Calculated properties

When tetragonal CaSi2 (crystal structure from r2SCAN) is calculated with LAK, the product of bulk resistivity and electron mean free path for current along a, with constant mean free path is 18.6 ×10⁻¹⁶ Ω m², the product of bulk resistivity and electron mean free path for current along c, with constant mean free path is 33.7 ×10⁻¹⁶ Ω m² and the ρ·λ (constant-MFP model, with ρ taken as 3/Tr σ) is 21.9 ×10⁻¹⁶ Ω m².

We ran LAK on ZrPtGe (Pnma) (crystal structure from r2SCAN, cell edges b, a, c in order of increasing length) (remark: its Fermi surface is small, so slight doping could change this greatly) and found that its product of bulk resistivity and electron mean free path for current along a, with constant mean free path is 231 ×10⁻¹⁶ Ω m², its ρ₀λ product along b (constant mean free path approximation) is 127 ×10⁻¹⁶ Ω m², its product of bulk resistivity and electron mean free path for current along c, with constant mean free path is 206 ×10⁻¹⁶ Ω m² and its ρ·λ (constant-MFP model, with ρ taken as 3/Tr σ) is 176 ×10⁻¹⁶ Ω m².